atomic H adsorbed on aminated monoclinic HfO2(001), with 3.8 bridging NH2 and 3.8 bridging OH per nm² (areal density of adsorbates: 0.95 nm⁻²) was studied in r²SCAN+rVV10 (remark: a self-trapped state could be lower; the gap nearly closes, so it's sensitive to the cell and method; the surface is metastable, as it has a lower form; a bond of the surface opens), where its dispersion component of the adsorption energy from the nonlocal correlation functional equals -0.02 eV, its ΔZPE of adsorption equals 0.34 eV and its maximum harmonic frequency of the adsorbate equals 3129 cm-1.
polar orthorhombic (Pca21) Hf0.5Zr0.5O2 with Ti on 6.25% of the cation sites ((001) film at +2% biaxial strain, one quasi-random Hf15Zr15Ti2O64 cell, single domain, axis 1 the long one and 3 along the polarization as counted from fluorite) was studied in LDA (remark: not checked against measurements), where its 33 component of the piezoelectric stress tensor e equals -2.47 C m⁻², its 31 component of the piezoelectric stress tensor e equals -3.24 C m⁻², its 32 component of the piezoelectric stress tensor e equals -2.28 C m⁻², its 15 component of the piezoelectric stress tensor e equals -0.65 C m⁻² and its 24 component of the piezoelectric stress tensor e equals 0.53 C m⁻².
rutile TiO2 ((111) film at -0.5% biaxial strain, space group C2/m, the ideal rutile cell's axes a ≤ b) was studied in r²SCAN+rVV10 (remark: this method missed its lab check; r2SCAN+rVV10 missed a lab check of how strain shifts anatase's soft mode; undoped rutile TiO2 comes out much too soft), where its soft-mode frequency along the a axis equals 110 cm-1, its frequency of the b-polarised soft phonon equals 110 cm-1, its soft-mode wavenumber along c equals 87 cm-1, its soft-mode share of the a-axis lattice permittivity equals 0.43, its Δε$_{soft}$/ε$_{ion}$ along b equals 0.43 and its Δε$_{soft}$/ε$_{ion}$ along c equals 0.10.
the reaction Ru(C6H6)(chd)* → Ru(cyclo[CH2CHCHCHCHCH])(C6H6)* + H* on Ru(0001) precovered with 1.3 chd per nm² (1.59 nm² cell, chd: 1,3-cyclohexadiene) was studied in r²SCAN+rVV10//rev-vdW-DF2 (remark: the same calculation in rev-vdW-DF2 missed its lab check on clean surfaces' barriers; the search may have missed a lower arrangement of the layer), where its energy barrier for the surface reaction from the adsorbed initial state equals 1.07 eV and its transition-state destabilisation relative to the clean surface, both energies referenced to the gas (positive = less stable) equals 0.35 eV.
Within RPBE//rev-vdW-DF2, NH$_{2}$(ads) on tetragonal MoSi$_{2}$(112), Si termination (supercell area of 1.24 nm²) (remark: not checked against measurements; the surface itself rearranges) is found to have an integral formation energy per adsorbate at 4.8 nm⁻², NH$_{3}$(g)/H$_{2}$(g) references of -0.45 eV, an integral formation energy per adsorbate at 6.5 nm⁻², NH$_{3}$(g)/H$_{2}$(g) references of -0.40 eV, an integral formation energy per adsorbate at 8.1 nm⁻², NH$_{3}$(g)/H$_{2}$(g) references of -0.32 eV, an integral formation energy per adsorbate at 9.7 nm⁻², NH$_{3}$(g)/H$_{2}$(g) references of -0.19 eV, an integral formation energy per adsorbate at 12.9 nm⁻², NH$_{3}$(g)/H$_{2}$(g) references of 0.04 eV and an integral formation energy per adsorbate at 13.7 nm⁻², NH$_{3}$(g)/H$_{2}$(g) references of 0.13 eV.
Within rev-vdW-DF2, NH2 adsorbed on Mo(110) precovered with 12.5 CO per nm² (1.12 nm² cell) is found to have a closest N(ads)–Mo(surf) contact of 2.09 Å and an internal N-H bond length of the adsorbate of 1.03 Å.
Within r²SCAN on r²SCAN+rVV10 geometries, an N atom (in C6H18HfN3; bonded to 2 C and Hf, and to W of the surface; one of 2 alike) of the adsorbed product of the step Hf(NMe2)4 → Hf(NMe2)3* + NMe2* on pristine W(110) (adsorbed at an areal density of 0.88/nm²) (remark: the product may have lower forms) is found to have a ground-state Bader charge of N of -1.27 e, a Bader charge of N with the core hole (hole charge included) of -1.22 e, a Bader electrons gained by the adsorbate upon core-hole creation (overestimates the charge transfer) of 0.66 and an initial-state ΔBE(N 1s) range across like atoms (max − min) of 0.11 eV.
The initial uptake of tricarbonyl(1,3-cyclohexadiene)ruthenium after the inhibitor butanal (100 Pa; a layer with a one-molecule gap in each cell wherever it stays) on clean TiN(100) versus NH$_{2}$/NH-terminated amorphous Si$_{3}$N$_{4}$ (4.3 and 4.3 nm⁻², respectively) (10 Pa precursor partial pressure) was studied in transition-state theory on optB88-vdW//r²SCAN+rVV10 (no better than guessing on published processes) (remark: r2SCAN+rVV10 missed its lab check on sticking probabilities; first steps on ideal surfaces, not a film's selectivity; one patch of a glass that a learned potential made; the slab has a lower form; this approach missed its lab check on selectivity; uptake on TiN(100) is rough), where its log₁₀ of the uptake selectivity ratio, TiN(100) over Si$_{3}$N$_{4}$, at 350 °C equals -6.5.
The reaction Zn* + F* + HCl(g) → ZnCl* + HF(g) at a top Zn atom (originally bonded to 5 F) on ZnF$_{2}$(110) surface (1.65 nm² supercell) was studied in rev-vdW-DF2//r²SCAN+rVV10 (remark: not checked against measurements), where its ligand uptake energy (negative = exothermic) equals -0.29 eV.
the aqueous-phase reaction in which HO$_{2}$⁻ oxidizes the Ge-Ge bond of the germanium model cluster GeH(OH)$_{2}$-GeH$_{3}$ (3 extra explicit H2O, [etchant] = 1 M, multistep oxidation pathway) was studied in r²SCAN-D4/SMD//B3LYP-D4 (remark: this method missed its lab check), where its G(reactant complex) − G(separated reactants) at 25 °C equals 1.4 kJ/mol, its Gibbs free energy of the first transition state (Ge-O bond formation) relative to the separated reactants at 25 °C equals 24.6 kJ/mol, its free energy ΔG of the reaction intermediate referenced to infinitely separated reactants (adduct, 25 °C) equals 12.4 kJ/mol, its ΔG‡ of TS2 for Ge–O formation with Ge–Ge cleavage, O–O cleavage and H transfer at 25 °C, measured from the separated reactants equals 34.6 kJ/mol and its ΔG of the product complex vs. separated reactants (25 °C) equals -368.5 kJ/mol.
an M-phase (P21/c) Hf$_{0.5}$Zr$_{0.5}$O$_{2}$ (001) film with 6 layers of metal ions and vacuum on both sides (alternating Hf/Zr planes, under -1.5% in-plane biaxial strain, no adsorbates) was studied in r²SCAN+rVV10 (remark: not checked against measurements), where its effective coordination number in cation layer 1, counted from the surface with the higher vacuum level equals 4.9, its effective coordination number in cation layer 2, counted from the surface with the higher vacuum level equals 6.2, its effective coordination number in cation layer 3, counted from the surface with the higher vacuum level equals 6.5, its effective coordination number in cation layer 4, counted from the surface with the higher vacuum level equals 6.5, its effective coordination number in cation layer 5, counted from the surface with the higher vacuum level equals 6.2 and its effective coordination number in cation layer 6, counted from the surface with the higher vacuum level equals 4.8.
The band of the Si-H stretch of SiH2 bonded to two Si (4 modes per cell) at the reacting site before the step H* + H* → H2(g) (with both atoms from the first of two neighbouring top atoms that aren't dimerised (SiH-H and SiH-H); each site atom also has an outer H) on H-covered Si(001)-2×1 (2.4 nm² cell) was studied in PBEsol, where its intensity-weighted mean harmonic frequency equals 2096 cm-1.
the gas-phase reaction TeMeBr → TeMe + Br was studied in a collision-limit estimate on r²SCAN-D4//PBE0-D3(BJ) (remark: not checked against measurements; spin-orbit coupling is treated only roughly), where its upper bound on log10(k∞/s⁻¹) at 200 °C equals -8.0, its upper bound on log10(k∞/s⁻¹) at 300 °C equals -3.9 and its upper bound on log10(k∞/s⁻¹) at 400 °C equals -1.0.
An In atom (bonded to 6 O at 2.15 to 2.23 Å) in amorphous In-Zn oxide (In:Zn = 1:1) (defect-free, quenched sample 3) was studied in HSE06 on r²SCAN geometries (remark: such values missed their lab check, which had only other elements; a learned potential made the glass), where its ¹¹⁵In NQCC (C_Q) equals -114 MHz.
Within r²SCAN+rVV10, an unsupported 5-cation-layer (111) slab cleaved from ferroelectric o-ZrO$_{2}$ (Pca21) (polar axis c, in-plane lattice relaxed, with areas as cut, with 1 × (OH⁻ added on the positive face and H⁺ added on the negative face) per 46 Å² cell) (remark: not checked against measurements) is found to have an average bond length in cation layer 1 from the positive polar surface of 2.145 Å, an average bond length in cation layer 2 from the positive polar surface of 2.141 Å, an average bond length in cation layer 3 from the positive polar surface of 2.139 Å, an average bond length in cation layer 4 from the positive polar surface of 2.138 Å and an average bond length in cation layer 5 from the positive polar surface of 2.115 Å.
The reaction [C2H3O2]* + HfCl4 → Cl* + [C2H3O2]HfCl3 at a full inhibitor layer of acetic acid (bound by AcOH + NH2* → C2H3O2* + NH3; 4.3 per nm²), less one molecule per cell, on a-Si$_{3}$N$_{4}$ slab terminated by NH$_{2}$ (4.3 nm⁻²) and NH (4.3 nm⁻²) (A = 1.16 nm², P = 10 Pa) was studied in transition-state theory on ωB97M-V//r²SCAN+rVV10 (remark: not checked against measurements; its edge-sharing tetrahedra may be unusually reactive; one patch of a glass that a learned potential made; the slab has a lower form; with estimated vibrations), where its log10 of the forward rate constant from the adsorbed state (s⁻¹) at 250 °C equals -10.1.
CsCu$_{4}$Se$_{3}$ (cesium copper selenide) (space group P4/mmm) (crystal structure from r2SCAN) was studied in r²SCAN + Boltzmann transport with a constant relaxation time (remark: this method missed its lab check on Hall coefficients for a constant mean free path; so anisotropic that a polycrystal's value can lie far from the mean), where its ordinary low-field Hall coefficient R$_{H}$ for B ∥ a at 295 K (negative for electrons) equals 6.70 ×10⁻¹⁰ m³/C, its ordinary weak-field Hall coefficient at 295 K with the field along the c axis (negative for electron-like carriers) equals 4.68 ×10⁻¹⁰ m³/C and its orientationally averaged weak-field ordinary Hall coefficient at 295 K equals 6.03 ×10⁻¹⁰ m³/C.
The reaction H* + H* → H2(g) (recombinative desorption) at neighbouring atoms of two dimers in one row (Ge-H and Ge-H) on H-passivated Ge(001)-(2×1) (2.56 nm² supercell) was studied in transition-state theory on HSE06-D3(BJ)//r²SCAN+rVV10 with a ωB97M-V cluster correction (remark: r2SCAN+rVV10 missed its lab check on barriers), where its log10 of the rate coefficient for crossing the barrier, in s⁻¹, at 300 °C equals -5.9, its log10 of the rate coefficient for crossing the barrier, in s⁻¹, at 400 °C equals -3.1 and its log10 of the rate coefficient for crossing the barrier, in s⁻¹, at 500 °C equals -1.0.
Within CCSD(T)//ωB97X-D3(BJ), the gas-phase silylation reaction Al(CH$_{3}$)$_{3}$ + SiH$_{2}$Cl$_{2}$ → Al(SiHCl$_{2}$)(CH$_{3}$)$_{2}$ + CH$_{4}$ (remark: not checked against measurements) is found to have an enthalpy of the singlet transition state relative to the separated reactants at 298 K of 131.4 kJ/mol.
Within r²SCAN+rVV10, wurtzite AlN with La on 16.7% of the cation sites, with the dopants filling adjacent basal planes in turn (stress-free, Al40La8N48 cell) (remark: this method missed its lab check) is found to have an electromechanical coupling coefficient k_t² of 5.4 %.
the reaction Ni(Me-amd)* → Ni* + Me-amd* on Al/Ni-terminated NiAl(110) precovered with 5.3 Al(CH3) per nm² (0.94 nm² cell, Me-amd: N,N'-dimethylacetamidinate) was studied in rev-vdW-DF2 (remark: this method puts whole depositions too far uphill; an adsorbed state may be short-lived), where its ΔE$_{r}$ (each adsorbed species calculated separately) equals -0.57 eV.
Within CCSD(T)//ωB97X-D3(BJ), the gas-phase ligand exchange SiHCl3 + Al(CH3)3 → SiCl3CH3 + AlH(CH3)2 (remark: not checked against measurements) is found to have a ΔH$_{rxn}$ at 298 K of -17.3 kJ/mol.
A surface Rh atom (bonded to H and 9 Rh, and to Si of the adsorbate; 0.1 Å above the adsorbate-free surface's top heavy atom; one of 3 alike) beside reacted SiH3(NMe2) (split into C2H6NSi (on Rh) and 3 × H (on Rh)) on pristine Rh(111) (adsorbed at an areal density of 1.01/nm²) was studied in r²SCAN+rVV10 (remark: other products may be lower), where its Rh–H bond length equals 1.79 Å, its minimum bond distance r$_{min}$(Rh–Rh) equals 2.67 Å, its Rh-Rh bond length (max) equals 2.77 Å and its surface–adsorbate Rh–Si bond length equals 2.27 Å.
Within r2SCAN, an O atom (bonded to 2 In and 2 Ga; 2.41 Å from the defect) at an O vacancy holding one H (charge -1; as H on metal; the missing O was bonded to 2 In and 1 Ga; nearest metals Ga at 1.5 Å, In at 2.0 Å, In at 2.4 Å, Ga at 3.0 Å and Ga at 3.4 Å) in amorphous In-Ga oxide (In:Ga = 1:2) (remark: such values missed their lab check; a learned potential made the glass; metals trap two of the electrons, and in HSE06 such forms are almost never as stable as charge +1) is found to have a ¹⁷O QCC (C_Q) of 2.71 MHz and an asymmetry η$_{Q}$ of the quadrupole coupling tensor of 0.69.
Within RPBE on rescaled r²SCAN geometries, a free-standing 0.64 nm thick (100) film of Mo$_{2}$N (molybdenum nitride) (space group I4$_{1}$/amd) (3 ML, T = 300 K, I ∥ [010]) (remark: not checked against measurements) is found to have a Sharvin conductance per width G$_{Sh}$/W at a Fermi-level offset of -0.2 eV of 5.33 G₀/nm, a Sharvin conductance per width G$_{Sh}$/W at a Fermi-level offset of -0.1 eV of 5.69 G₀/nm, a Sharvin conductance per width G$_{Sh}$/W at a Fermi-level offset of +0.1 eV of 4.12 G₀/nm and a Sharvin conductance per width G$_{Sh}$/W at a Fermi-level offset of +0.2 eV of 5.86 G₀/nm.
An O atom (bonded to 1 In, 1 Ga and 2 Zn; 3.38 Å from the defect) at an O vacancy (charge +2; the missing O was bonded to 1 Ga and 2 Zn; nearest metals Ga at 2.5 Å, Zn at 2.8 Å, Zn at 2.9 Å, In at 3.0 Å and Ga at 3.7 Å) in low-density amorphous InGaZnO$_{4}$ (4.75 g/cm³) was studied in LAK on r²SCAN geometries (remark: such values missed their lab check; a learned potential made the glass), where its ¹⁷O QCC (C_Q) equals 1.80 MHz.
the gas-phase EI fragmentation pathway CF$_{2}$Br + e⁻ → CFBr + F⁺ + 2e⁻ was studied in ωB97M-V//ωB97X-D3(BJ) (remark: not checked against measurements), where its thermochemical threshold E$_{th}$(0 K) equals 21.42 eV.
Within scalar-relativistic ωB97M-V, an isolated pair of neutral Co and Ir atoms (lowest electronic state found, head-on collision, by centre-of-mass energy) (remark: not checked against measurements) is found to have a classical turning point at 300 eV of 0.857 Å, a classical turning point at 1000 eV of 0.648 Å and a classical turning point at 3000 eV of 0.4733 Å.
Within r²SCAN+rVV10, one magnesium atom on an unsupported 1T-phase ZrS$_{2}$ monolayer with one sulfur vacancy on the upper side (relaxed adsorption geometry, approach from above) is found to have an electrons lost by Mg according to Bader charge analysis of 1.01 e, a minimum Mg–S distance of 2.49 Å and a minimum Mg–Zr distance of 3.10 Å.
a short-circuited WN(0001)/Hf$_{0.5}$Zr$_{0.5}$O$_{2}$(001)/WN(0001) capacitor with a polar Pca2_1 film and N-terminated electrodes (8-cation-layer film, cation-ordered, WN electrodes (NiAs structure) strained to the film's lattice, monodomain, sharp interfaces, polarization referenced to the cubic fluorite phase) was studied in LDA on r²SCAN+rVV10 geometries (remark: not checked against measurements; the electrode is strained by up to 7.2%; the relaxation didn't fully converge; an electrode reconstructed), where its out-of-plane E-field in the film (negative if depolarizing) equals 7.6 MV/cm.
atomic O on the Cu(100) surface (1.7 O atoms/nm², most stable site) was studied in rev-vdW-DF2 (remark: this method missed its lab check on pure metals), where its formation energy of adsorbed O from H$_{2}$O(g) with H$_{2}$(g) as by-product (negative means exothermic) equals 0.26 eV.
the reaction cyclo[C(CH)CHCHCHCH]* → cyclo[CCHCHCHCH]* + CH* on Ni-terminated δ-Ni2Si(100) (axes b < a < c) was studied in RPBE//rev-vdW-DF2, where its energy barrier for the surface reaction from the adsorbed initial state equals 2.08 eV.